DFT (r2SCAN) gives NaBrF6 (R-3m, no. 166) a me* of 2.62 mₑ. DFT-PBEsol predicts that MgZnIn2 (R-3m) (on the lattice of AgZnIn2) (remark: doubtful: the k-mesh, or the interpolation on it, may be too coarse) has a DOS within ~0.2 eV of EF of 0.306 states/eV per atom. vdW-DF2 gives CuMnO2 (P-1, no. 2) (+2% uniaxial deformation along [100]) a total magnetic moment per atom of 0.00 μB per atom. PBEsol+D3 predicts that InAgO (Cmme) has a DOS within ~0.2 eV of EF of 0.105 states/eV per atom.